DFT (r2SCAN) gives ZnRuNi₂N (P4/mmm, #123) an E_f of -0.08 eV atom⁻¹.